Simulation summary

r2SCAN on r2SCAN+rVV10 geometries gives a surface Ir atom (bonded to 9 Ir, and to C of the adsorbate; 0.1 Å above the adsorbate-free surface's top heavy atom) beside reacted ZnEt2 (split into C2H5Zn (on Ir) and C2H5 (on Ir)) on bare Ir(111) (coverage 0.98 per nm²) (remark: other products may be lower) a Bader atomic charge q(Ir) in the electronic ground state of 0.07 e and a Bader charge on core-ionised Ir, counting the hole's positive charge of -0.12 e.

HSE06 on r2SCAN geometries gives an H atom (of a hydroxyl; nearest O at 0.999 and 1.64 Å; its O has In at 2.21 Å (which has 6 O), In at 2.21 Å (5 O), In at 2.21 Å (6 O)) at interstitial H (charge +1; as a hydroxyl; nearest metals Ga at 2.4 Å, In at 2.6 Å, In at 2.6 Å, Zn at 2.7 Å and In at 2.8 Å) in amorphous phase of In-Ga-Zn-O with 3:1:2 cation stoichiometry (remark: such values missed their lab check, which had only other elements; a learned potential made the glass) a ²H NMR quadrupolar coupling parameter C_Q of 0.193 MHz and a η<sub>Q</sub> of 0.06.

ωB97M-V/SMD//B3LYP-D4 predicts that Ga–O bond cleavage in Ga(OH)F(H<sub>2</sub>O)-OGa(OH)<sub>2</sub>(H<sub>2</sub>O) (a cluster model of Ga<sub>2</sub>O<sub>3</sub>) by H<sub>2</sub>O<sub>2</sub> in aqueous solution with the reagent's O–O bond left intact (microsolvated by 3 extra waters, 1 mol/L etchant, metal binds the entering ligand first) (remark: this method missed its lab check; the metal has fewer neighbors than in many solids, so may react far more easily than its film; the metal may hold too few waters; ωB97M-V's barriers on metals are below measured ones; forms with a further bridge, which can be much lower, were left out) has a gas-phase electronic component of the free-energy barrier at 25 °C of 80.9 kJ/mol, a continuum solvation component of the Gibbs free energy barrier at 25 °C of -22.6 kJ/mol, a zero-point component ΔE<sub>ZPE</sub> of the Gibbs activation energy at 25 °C of -9.7 kJ/mol, a thermal enthalpy part of the Gibbs energy barrier at 25 °C of -0.6 kJ/mol and an entropic component of the activation free energy (−TΔS, 25 °C) of 0.0 kJ/mol.

RPBE//r2SCAN+rVV10 predicts that the reaction Al* + 3 F* + H(Me2amd)(g) → Al vacancy + AlF2(Me2amd)(g) + HF(g) (Me2amd = N,N'-dimethylacetamidinate) at a top Al atom (originally bonded to 3 O and 3 F) on fluorinated α-Al<sub>2</sub>O<sub>3</sub>(0001), θ(F) = 15.3 nm⁻² (1.37 nm² slab cell) (remark: r2SCAN+rVV10 missed its lab check on which materials etch) has an energy change of the overall reaction per etched atom of 2.19 eV.

r2SCAN with HSE06 band edges predicts that K on the Si site (KSi) in zinc-blende Ge<sub>0.5</sub>Si<sub>0.5</sub> in F-43m (remark: not converged with the cell's size) has a (0/+1) charge transition level above the VBM of 0.40 eV, a (0/+1) charge transition level below the CBM of 0.69 eV, a (−1/0) charge transition level above the VBM of 0.76 eV and a (−1/0) charge transition level below the CBM of 0.34 eV.

a mean-field microkinetic model on rev-vdW-DF2 (worse than guessing on published processes) predicts that thermally driven ALD of Al<sub>3</sub>Ta on (110)-oriented, Al-terminated Al<sub>3</sub>Ta with the pulse sequence Ta(CH<sub>3</sub>O)<sub>5</sub> → AlH<sub>3</sub>(N(CH<sub>3</sub>)<sub>3</sub>) (doses: 10 Pa for 2 s then 100 Pa for 10 s, with 5 s purges) (remark: this model missed its lab check; the model has no sink for the precursor's carbon, so any that stays limits growth; some by-products' volatility is assumed; saturation is unsure, as dense layers rebuild the surface; by-products leave only because the model's crowding weakens their binding; the cycles deposit an excess of the co-reactant's metal, off the film's composition, with solid Al2O3 favoured; the co-reactant alone keeps depositing its own metal) has a net per-cycle Al growth at 200 °C of 770 atoms/nm², a net per-cycle Ta growth at 200 °C of 1.2 atoms/nm², a net per-cycle Al growth at 400 °C of 1.2e+06 atoms/nm² and a net per-cycle Ta growth at 400 °C of 0.54 atoms/nm².

LAK on r2SCAN geometries gives carbon-doped SiGe (F-43m) with a dopant concentration of 7.3×10²⁰ atoms/cm³ (3.12% of the silicon replaced) (ordered alloy supercell, periodic charge-neutral doping, pristine r2SCAN lattice constants, SOC not included) (remark: not checked against measurements) a host-band free-carrier count per dopant of 0.00.

LDA on r2SCAN+rVV10 geometries predicts that a β-Ga<sub>2</sub>O<sub>3</sub>(001) slab in vacuum (6 cation layers, bulk space group C2/m) (indices based on a 12.2 × 3.0 × 5.8 Å unit cell, 2×1 supercell, coverage of 4 H<sub>2</sub>O per 37 Å² on each side) (remark: not checked against measurements; some molecules are loosely bound and turn easily; sensitive to the arrangement of H) has a size of the vacuum-level shift from one face to the other of 0.00 eV.

r2SCAN predicts that a B–C defect pair (B<sub>Si</sub>–C<sub>i</sub>) in 4H-carborundum in P6<sub>3</sub>mc (4H, q = -1, Si site (4 × C at 1.88–1.89 Å)) has a Bader partial charge q on one carbon atom lying 0.7 Å from the defect center of -1.10 e, a Bader charge of one C atom 1.9 Å from the defect center (lower value of the 2 types at that distance) of -2.68 e, a 2-atom average QTAIM charge for the higher-valued of 2 kinds of C site 1.9 Å from the defect centre of -2.07 e, a Bader partial charge q on one carbon atom lying 2.1 Å from the defect center of -2.63 e, a Bader partial charge q on one silicon atom lying 2.6 Å from the defect center of 2.67 e and a Si Bader charge (mean of 2 atoms, 2.9 Å from defect centre) of 2.76 e.

r2SCAN gives an In atom (bonded to 6 O; 3.12 Å from the defect) at interstitial H (charge +1; as a hydroxyl; nearest metals Zn at 2.4 Å, Zn at 2.6 Å, Zn at 2.6 Å, Zn at 2.6 Å and Zn at 2.7 Å) in amorphous In-Zn-O with In:Zn = 1:2 (remark: not checked against measurements; a learned potential made the glass; the structure isn't a minimum in HSE06; without the cell's charged background, about 0.2 eV higher per unit of positive charge; with the core hole its sign may differ) an initial-state In 1s binding energy relative to the average for indium in the defect-free film of 0.34 eV and a change in the atom's initial-state In 1s binding energy on introducing the defect of 0.07 eV.

B2GP-PLYP-D3(BJ)//ωB97X-D3(BJ) gives the reaction MoSCl<sub>3</sub>(g) + e⁻ → MoCl<sub>3</sub>⁺(g) + S(g) + 2e⁻ (remark: not checked against measurements) a reaction threshold energy from thermochemistry at 0 K of 13.28 eV.

optB88-vdW//rev-vdW-DF2 gives the reaction HCOOH* + O* → HCOO* + OH* on Ru(10-11) (remark: the same calculation in rev-vdW-DF2 missed its lab check) an activation energy E<sub>a</sub> (reference: reactants adsorbed separately) of 0.11 eV.

PBEsol + Landauer transport predicts that Mn substituting for Cu at the (211) twin boundary in θ-CuAl2 (1.36 at/nm² of solute) (remark: the same calculation in r2SCAN missed its lab check on pure metals' clean boundaries; may include another fault beside the boundary; what a magnetic solute adds depends strongly on the functional; the functionals differ on the solute's moment; may not be converged) has a Δγ<sub>GB</sub> (specific resistance change from the clean GB) of 0.124 fΩ m², a Sharvin-corrected specific resistance of 0.990 fΩ m², an average electron reflection coefficient of 49.4 % and a Landauer–Büttiker conductance per unit area of 0.4990 ×10¹⁵ S/m².

r2SCAN gives a Zn atom (bonded to 4 O; 3.73 Å from the defect) at an O vacancy (charge 0; the missing O was bonded to 4 Zn; nearest metals Zn at 1.5 Å, Zn at 1.6 Å, Zn at 2.3 Å, Zn at 2.4 Å and Zn at 3.6 Å) in amorphous Ga-Zn oxide (Ga:Zn = 1:5) (remark: not checked against measurements; a learned potential made the glass; with the core hole its sign may differ) an initial-state Zn 1s binding energy relative to the average for zinc in the defect-free film of -0.10 eV and a change in the atom's initial-state Zn 1s binding energy on introducing the defect of -0.06 eV.

HSE06 on r2SCAN geometries gives magnesium replacing cadmium at the intrinsic stacking fault on the (111) plane in CdTe (cadmium(II) telluride) in F-43m (q = 0) (remark: not checked against measurements) a segregation energy at the site closest to the fault plane (negative = bound) of -0.004 eV.

optB88-vdW on rev-vdW-DF2 geometries predicts that an ordered monolayer of the amine C10H6F17N (R-NH2 → RNH2*, R = 1H,1H,2H,2H-perfluorodecyl) on pristine (110) facet of W (1-molecule cell, 3.54 molecules/nm²) (remark: this kind of calculation missed its lab check; such changes were mostly too negative; noisy by about 0.05 eV) has a work function difference (coated minus uncoated) of -1.35 eV.

B2GP-PLYP-D3(BJ)//ωB97X-D3(BJ) predicts that the CrO<sub>2</sub>H + H⁻ channel of DEA to gaseous CrO<sub>2</sub>H<sub>2</sub> (remark: not checked against measurements; the double hybrid and the other functionals disagree; spin-contaminated) has a reaction threshold energy from thermochemistry at 0 K of 3.95 eV.

ωB97X-D3(BJ) gives the reactant complex (RC) of the protolysis TaI<sub>5</sub>(g) + N<sub>2</sub>H<sub>4</sub>(g) → Ta(NH<sub>2</sub>NH)I<sub>4</sub>(g) + HI(g) (spin multiplicity 1) a H–I distance (bond formed in the reaction) of 2.90 Å and a bond order (Mayer) of the H–I bond formed on going from reactants to products of 0.00.

a collision-limit estimate on CCSD(T)//PBE0-D3(BJ) gives the gas-phase reaction BCl2(NiPr2) → BCl2 + NiPr2 (remark: not checked against measurements) a common logarithm of an upper bound on the high-pressure-limit rate constant in s⁻¹ at 200 °C of -35.6, a common logarithm of an upper bound on the high-pressure-limit rate constant in s⁻¹ at 300 °C of -25.8 and a common logarithm of an upper bound on the high-pressure-limit rate constant in s⁻¹ at 400 °C of -18.9.

optB88-vdW//rev-vdW-DF2 gives the CHCCHCHC/Cu(111) adsorption system (remark: the same calculation in rev-vdW-DF2 missed its lab check) a formation energy ΔE<sub>f</sub> with respect to gaseous CH<sub>4</sub> and H<sub>2</sub> of 8.05 eV.

PBE0-D3(BJ)//ωB97X-D3(BJ) predicts that the gas-phase dissociative ionization e⁻ + SiH3(OiPr) → SiH3 + OiPr⁺ (rearranged) + 2 e⁻ (remark: not checked against measurements) has a reaction threshold energy from thermochemistry at 0 K of 10.12 eV.

LDA predicts that non-polar orthorhombic HfO<sub>2</sub> (space group Pbcn) (film constrained in plane to the (111) net of the polar phase, biaxially strained by +3%, in its own energetically favored orientation) (remark: not checked against measurements) has a relative energy (polar Pca2_1 film = 0) of 74.6 meV per formula unit.

r2SCAN-D4//ωB97X-D3(BJ) predicts that gas-phase dissociative attachment (e + SeH(SiH<sub>3</sub>) → SiH<sub>3</sub>⁻ + SeH) (remark: not checked against measurements) has a reaction threshold energy from thermochemistry at 0 K of 1.84 eV.

PBEsol ΔSCF on r2SCAN+rVV10 geometries gives a surface Ga atom (bonded to 4 O, and to O of the adsorbate; 2.3 Å below the adsorbate-free surface's top heavy atom) beside intact adsorbed MeOH on OH-terminated amorphous InGaZnO<sub>4</sub> (6.9 OH nm⁻²) (surface coverage 0.86 nm⁻²) (remark: its lab check passed, but had no case like this; one small patch, and a learned potential made the glass; the surface is metastable, as it has a lower form; at best metastable, as a reacted form is lower) a Ga 2p3/2 binding energy shift relative to the substrate peak of 0.54 eV.

PBEsol on r2SCAN geometries gives interstitial Na in amorphous Ru<sub>50</sub>Ta<sub>50</sub> (largest-void insertion with ionic relaxation, mean of the per-site values) (remark: the same calculation in r2SCAN missed its lab check; a learned potential made the glass; single hops understate the barrier to diffusion) a minimum migration energy for one hop of 1.66 eV.

r2SCAN predicts that Al on the Ge site (AlGe) in rutile germanium(IV) oxide (q = -1) has an off-centre shift of aluminum relative to the lattice site of 0.00 Å.

ωB97X-D3(BJ) gives gaseous InMe3(NMe3)⁺ (doublet, cation of: trimethyl(trimethylamine)indium) a Hirshfeld atomic charge of In of 0.61 e, a least positive Hirshfeld charge on one methyl ligand of -0.09 e, a highest signed partial charge on one Me ligand (Hirshfeld partitioning) of 0.18 e, a Hirshfeld charge on the trimethylamine ligand of 0.39 e, a Hirshfeld atomic spin population of indium of 0.12 and a minimum Hirshfeld spin population of an individual coordinated methyl group of 0.04.

PBEsol on rescaled r2SCAN geometries predicts that a free-standing 0.42 nm diameter [111] nanowire of CoSi in P213 (10 atoms per repeat, as Co5Si5, 300 K, current along the wire) (remark: not checked against measurements; partly reconstructed from the ideal cut; a lower magnetic state may have been missed) has a ballistic Landauer conductance of 1.38 G₀, an area-specific ballistic conductance G<sub>bal</sub>/A of 0.772 ×10¹⁵ S/m², an area-normalized ballistic conductance relative to bulk of 9.91, a bulk-normalized conductivity (CRTA, same τ as bulk) of 15.2 and a ratio of majority-spin to total ballistic conductance of 60 %.

optB88-vdW//rev-vdW-DF2 gives the reaction Ni(PF3)4* → Ni(PF3)3* + PF3* on Al/Ni-terminated NiAl(110) precovered with 4.9 Al(CH3) per nm² (slab cell with a surface area of 1.64 nm²) (remark: the same calculation in rev-vdW-DF2 missed its lab check on clean surfaces' barriers; only an estimate, as no saddle converged) an E<sub>TS</sub> − E<sub>IS</sub>, with the adsorbed reactant as initial state of 0.76 eV and an activation energy of the reverse reaction from the separately adsorbed products of 1.72 eV.

r2SCAN-D4//ωB97X-D3(BJ) gives the gas-phase dissociative electron attachment e⁻ + BCl(OH)2 → BCl(OH)⁻ (as loosely held pieces) + OH (remark: not checked against measurements) a reaction threshold energy from thermochemistry at 0 K of 4.31 eV.

BEEF-vdW on rescaled rev-vdW-DF2 geometries predicts that substitutional Ga at the Ta site 4.2 Å below the Si-terminated TaSi<sub>2</sub>(10-12) surface (remark: the same calculation in rev-vdW-DF2 missed its lab check on pure metals) has a ΔE<sub>sub</sub> (Ga from GaH<sub>3</sub>(g) − 3/2 H<sub>2</sub>(g), Ta to Ta(s)) of 2.68 eV.

rev-vdW-DF2 gives the surface reaction Ni(CH<sub>2</sub>CHCH<sub>2</sub>)<sub>2</sub>(a) → Ni(CH<sub>2</sub>CHCH<sub>2</sub>)(a) + CH<sub>2</sub>CHCH<sub>2</sub>(a) over Ni-terminated Ni<sub>2</sub>Si(100) (δ phase, axes b < a < c) a transition-state Ni–C bond length for the bond being broken of 2.66 Å, a transition-state imaginary-mode wavenumber with immobile slab atoms, sign dropped of 128 1/cm, a net atomic Bader charges summed over the adsorbate in the transition state of -0.51 e and a zero-point energy contribution to the forward activation barrier of -0.03 eV.